Simulation summary

With r²SCAN, we obtain for Mn₃Fe (Cmmm, no. 65) a 3d orbital population per Mn atom (occupied states) of 5.7, a centroid of the occupied Mn 3d PDOS (EF = 0) of -2.48 eV, a 3d orbital population per Fe atom (occupied states) of 6.7 and a centroid of the occupied Fe 3d PDOS (EF = 0) of -2.73 eV.

With r²SCAN, we obtain for CaLa₃Sn₂ (Ibam, no. 72) a 5d orbital population per La atom (occupied states) of 2.1, a centroid of the occupied La 5d PDOS (EF = 0) of -1.44 eV, a 4f orbital population per La atom (occupied states) of 0.1, a centroid of the occupied La 4f PDOS (EF = 0) of -1.06 eV, a 5s orbital population per Sn atom (occupied states) of 1.4 and a centroid of the occupied Sn 5s PDOS (EF = 0) of -6.97 eV.

Calculations on Ba₂TeI₂ (P3̄m1, no. 164) with r2SCAN+rVV10 yield a 5p orbital population per I atom (occupied states) of 5.7 and a centre of gravity of the occupied I 5p states with respect to the top of the valence band of -1.45 eV.

Calculations on Y3Rh2In3 (P-62m) with r²SCAN yield a 5p orbital population per In atom (occupied states) of 2.1 and a centroid of the occupied In 5p PDOS (EF = 0) of -2.32 eV.

With r2SCAN+rVV10, we obtain for C₆H₁₃O₃P (P2₁/m, no. 11) a 2p orbital population per O atom (occupied states) of 5.0 and a centre of gravity of the occupied O 2p states with respect to the top of the valence band of -3.26 eV.

Calculations on Sc4Mg3Al (R-3m) with r²SCAN yield a 3d orbital population per Sc atom (occupied states) of 2.0, a centroid of the occupied Sc 3d PDOS (EF = 0) of -1.06 eV, a 3p orbital population per Al atom (occupied states) of 3.1 and a centroid of the occupied Al 3p PDOS (EF = 0) of -1.99 eV.

With r2SCAN+rVV10, we obtain for cotunnite-type BaCl₂ a 5p orbital population per Ba atom (occupied states) of 6.0, a centre of gravity of the occupied Ba 5p states with respect to the top of the valence band of -10.35 eV, a 3p orbital population per Cl atom (occupied states) of 5.8 and a centre of gravity of the occupied Cl 3p states with respect to the top of the valence band of -1.02 eV.

Calculations on Ag₃SbF₈ (C222, no. 21) with r2SCAN+rVV10 yield a 4d orbital population per Ag atom (occupied states) of 9.9, a centre of gravity of the occupied Ag 4d states with respect to the top of the valence band of -1.49 eV, a 5s orbital population per Sb atom (occupied states) of 0.6, a centre of gravity of the occupied Sb 5s states with respect to the top of the valence band of -10.05 eV, a 5p orbital population per Sb atom (occupied states) of 0.8 and a centre of gravity of the occupied Sb 5p states with respect to the top of the valence band of -6.98 eV.

Calculations on La₃AsS₂ (Immm, no. 71) with r2SCAN+rVV10 yield a 5d orbital population per La atom (occupied states) of 2.0, a 4f orbital population per La atom (occupied states) of 0.2, a centroid of the occupied La 4f PDOS (EF = 0) of -2.43 eV, a 4s orbital population per As atom (occupied states) of 1.4, a centroid of the occupied As 4s PDOS (EF = 0) of -10.64 eV and a 4p orbital population per As atom (occupied states) of 3.7.

With r²SCAN, we obtain for Ru₅GeSi₄ (P4/mmm, no. 123) a 3p orbital population per Si atom (occupied states) of 2.5 and a centroid of the occupied Si 3p PDOS (EF = 0) of -5.61 eV.

Calculations on RbSb2Te4 (P-1) with r2SCAN+rVV10 yield a 4p orbital population per Rb atom (occupied states) of 6.0, a centre of gravity of the occupied Rb 4p states with respect to the top of the valence band of -11.49 eV, a 5s orbital population per Sb atom (occupied states) of 1.9, a centre of gravity of the occupied Sb 5s states with respect to the top of the valence band of -8.95 eV, a 5p orbital population per Sb atom (occupied states) of 2.8 and a 5s orbital population per Te atom (occupied states) of 1.9.

Calculations on PtO₂ (Cmce, no. 64) with r2SCAN+rVV10 yield a 5d orbital population per Pt atom (occupied states) of 7.6, a centre of gravity of the occupied Pt 5d states with respect to the top of the valence band of -3.70 eV, a 2p orbital population per O atom (occupied states) of 4.8 and a centre of gravity of the occupied O 2p states with respect to the top of the valence band of -4.25 eV.

With r²SCAN, we obtain for Ti₂Nb₄Ga₃C₃ (C2/c, no. 15) a 3d orbital population per Ti atom (occupied states) of 2.8, a centroid of the occupied Ti 3d PDOS (EF = 0) of -2.57 eV, a 4d orbital population per Nb atom (occupied states) of 4.1, a centroid of the occupied Nb 4d PDOS (EF = 0) of -3.23 eV, a 4s orbital population per Ga atom (occupied states) of 1.2 and a centroid of the occupied Ga 4s PDOS (EF = 0) of -6.35 eV.

With r²SCAN, we obtain for MgZn₇Ga₁₂ (R3̄, no. 148) a 3d orbital population per Zn atom (occupied states) of 9.9, a centroid of the occupied Zn 3d PDOS (EF = 0) of -7.98 eV, a 4s orbital population per Ga atom (occupied states) of 1.3, a centroid of the occupied Ga 4s PDOS (EF = 0) of -5.94 eV, a 4p orbital population per Ga atom (occupied states) of 2.3 and a centroid of the occupied Ga 4p PDOS (EF = 0) of -3.94 eV.

Calculations on VZn₈ (I4/mmm, no. 139) with r²SCAN yield a 3d orbital population per V atom (occupied states) of 4.3, a centroid of the occupied V 3d PDOS (EF = 0) of -1.60 eV, a 3d orbital population per Zn atom (occupied states) of 10 and a centroid of the occupied Zn 3d PDOS (EF = 0) of -7.91 eV.

Calculations on HfZr₂Co₄As₄ (Pm, no. 6) with r²SCAN yield a 5d orbital population per Hf atom (occupied states) of 3.2, a centroid of the occupied Hf 5d PDOS (EF = 0) of -3.19 eV, a 4d orbital population per Zr atom (occupied states) of 3.2, a centroid of the occupied Zr 4d PDOS (EF = 0) of -2.96 eV, a 3d orbital population per Co atom (occupied states) of 7.9 and a centroid of the occupied Co 3d PDOS (EF = 0) of -2.19 eV.

Calculations on Zn₃(HPO₄)(SeO₃)₂·H₂O (P1̄, no. 2) with r²SCAN yield a 4p orbital population per Se atom (occupied states) of 2.1, a centre of gravity of the occupied Se 4p states with respect to the top of the valence band of -4.75 eV, a 2p orbital population per O atom (occupied states) of 5.1 and a centre of gravity of the occupied O 2p states with respect to the top of the valence band of -3.11 eV.

With r2SCAN+rVV10, we obtain for C9H11ClN4 (P-1) a 3p orbital population per Cl atom (occupied states) of 5.0 and a centre of gravity of the occupied Cl 3p states with respect to the top of the valence band of -3.47 eV.

Calculations on LiTl₂PaTe₄ (P2/m, no. 10) with r2SCAN+rVV10 yield a 6s orbital population per Tl atom (occupied states) of 1.9, a centre of gravity of the occupied Tl 6s states with respect to the top of the valence band of -4.88 eV, a 6p orbital population per Tl atom (occupied states) of 1.1, a 6d orbital population per Pa atom (occupied states) of 2.9, a 5f orbital population per Pa atom (occupied states) of 1.7 and a centre of gravity of the occupied Pa 5f states with respect to the top of the valence band of -1.22 eV.

Calculations on Ba₂Pd₃Sn (R3̄m, no. 166) with r²SCAN yield a 5p orbital population per Sn atom (occupied states) of 3.4 and a centroid of the occupied Sn 5p PDOS (EF = 0) of -2.53 eV.

Calculations on V₅Mo₄Au (P4/mmm, no. 123) with r²SCAN yield a 3d orbital population per V atom (occupied states) of 3.9, a centroid of the occupied V 3d PDOS (EF = 0) of -1.71 eV, a 4d orbital population per Mo atom (occupied states) of 5.4, a centroid of the occupied Mo 4d PDOS (EF = 0) of -2.24 eV, a 5d orbital population per Au atom (occupied states) of 9.5 and a centroid of the occupied Au 5d PDOS (EF = 0) of -5.43 eV.

With r²SCAN, we obtain for EuBi2O4Br (P4/mmm) a 5d orbital population per Eu atom (occupied states) of 1.1, a centre of gravity of the occupied Eu 5d states with respect to the top of the valence band of -3.14 eV, a 4f orbital population per Eu atom (occupied states) of 6.2, a centre of gravity of the occupied Eu 4f states with respect to the top of the valence band of -0.87 eV, a 6s orbital population per Bi atom (occupied states) of 1.7 and a centre of gravity of the occupied Bi 6s states with respect to the top of the valence band of -8.49 eV.

With r2SCAN+rVV10, we obtain for AsN (Cm) a 4s orbital population per As atom (occupied states) of 1.8, a centre of gravity of the occupied As 4s states with respect to the top of the valence band of -9.80 eV, a 4p orbital population per As atom (occupied states) of 3.0, a centre of gravity of the occupied As 4p states with respect to the top of the valence band of -2.43 eV, a 2p orbital population per N atom (occupied states) of 3.0 and a centre of gravity of the occupied N 2p states with respect to the top of the valence band of -6.58 eV.

Calculations on Ca4Mg[B4O6(OH)6](CO3)2 (C2/m) with r2SCAN+rVV10 yield a 2p orbital population per O atom (occupied states) of 5.0 and a centre of gravity of the occupied O 2p states with respect to the top of the valence band of -2.94 eV.

Calculations on C14H18Cl2N2 (C2) with r2SCAN+rVV10 yield a 3p orbital population per Cl atom (occupied states) of 5.7 and a centre of gravity of the occupied Cl 3p states with respect to the top of the valence band of -0.89 eV.

With r2SCAN+rVV10, we obtain for CsRbInBr₃ (Cmmm, no. 65) a 5p orbital population per In atom (occupied states) of 1.1, a 4p orbital population per Br atom (occupied states) of 5.6 and a centre of gravity of the occupied Br 4p states with respect to the top of the valence band of -3.25 eV.

With r2SCAN+rVV10, we obtain for C₅H₉Al₃FN₂O₁₂P₃ (P1̄, no. 2) a 2p orbital population per C atom (occupied states) of 2.9, a centre of gravity of the occupied C 2p states with respect to the top of the valence band of -4.72 eV, a 3p orbital population per P atom (occupied states) of 1.1, a centre of gravity of the occupied P 3p states with respect to the top of the valence band of -5.50 eV, a 2p orbital population per O atom (occupied states) of 5.1 and a centre of gravity of the occupied O 2p states with respect to the top of the valence band of -3.08 eV.

With r²SCAN, we obtain for YMnSi (Pnma, no. 62) a 4d orbital population per Y atom (occupied states) of 2.2, a centroid of the occupied Y 4d PDOS (EF = 0) of -2.23 eV, a 3d orbital population per Mn atom (occupied states) of 5.6, a centroid of the occupied Mn 3d PDOS (EF = 0) of -3.05 eV, a 3p orbital population per Si atom (occupied states) of 3.4 and a centroid of the occupied Si 3p PDOS (EF = 0) of -2.67 eV.

Calculations on Pt₈Cu₂Al (C2/m, no. 12) with r²SCAN yield a 5d orbital population per Pt atom (occupied states) of 9.0, a centroid of the occupied Pt 5d PDOS (EF = 0) of -3.47 eV, a 3d orbital population per Cu atom (occupied states) of 9.7, a centroid of the occupied Cu 3d PDOS (EF = 0) of -2.38 eV, a 3p orbital population per Al atom (occupied states) of 2.2 and a centroid of the occupied Al 3p PDOS (EF = 0) of -5.05 eV.

With r2SCAN+rVV10, we obtain for Sr₆As₂PN (P2₁/c, no. 14) a 2p orbital population per N atom (occupied states) of 4.9 and a centre of gravity of the occupied N 2p states with respect to the top of the valence band of -0.80 eV.

With r²SCAN, we obtain for CaLa₅Au₆ (Immm, no. 71) a 5d orbital population per La atom (occupied states) of 2.3, a centroid of the occupied La 5d PDOS (EF = 0) of -2.43 eV, a 4f orbital population per La atom (occupied states) of 0.2, a centroid of the occupied La 4f PDOS (EF = 0) of -2.18 eV, a 5d orbital population per Au atom (occupied states) of 9.6 and a centroid of the occupied Au 5d PDOS (EF = 0) of -4.83 eV.

Calculations on RhPt₅Sn₂ (Pbam, no. 55) with r²SCAN yield a 4d orbital population per Rh atom (occupied states) of 8.4, a centroid of the occupied Rh 4d PDOS (EF = 0) of -2.33 eV, a 5d orbital population per Pt atom (occupied states) of 9.0, a centroid of the occupied Pt 5d PDOS (EF = 0) of -3.45 eV, a 5s orbital population per Sn atom (occupied states) of 1.4 and a centroid of the occupied Sn 5s PDOS (EF = 0) of -8.05 eV.